Calculated properties

Within WC, NaCl-type AgCl (initial structure: P21/m) is found to have an energy relative to the rock-salt phase of 0.00 meV per atom.